Simulation summary

Task: estimate the r2SCAN+rVV10 result for a surface Rh atom (bonded to 9 Rh, and to O of the adsorbate; 0.1 Å above the adsorbate-free surface's top heavy atom) beside intact adsorbed SOCl2 on pristine rhodium (111) substrate (θ = 1.01 nm⁻²) (remark: at best metastable, as a reacted form is lower).
Answer: shortest bond length Rh-Rh 2.64 Å, longest bond length Rh-Rh 2.74 Å and bond length Rh-O (to the adsorbate) 2.23 Å